Computed values

We ran BEEF-vdW on Po3Ra(100) surface (P4/mbm, No. 127) (8.2 Å thick layer) (remark: doubtful: it includes the strain energy of another functional's geometry) and found that its E_surf is 0.23 J m⁻².